Calculated properties

At the rev-vdW-DF2 level, Rh(211) with adsorbed CCHCHCHCHO shows a shortest bond from adsorbate C to surface Rh of 2.12 Å, a shortest bond from adsorbate O to surface Rh of 2.18 Å, a longest C-C bond length within the adsorbate of 1.47 Å and a C-O bond length within the adsorbate of 1.35 Å.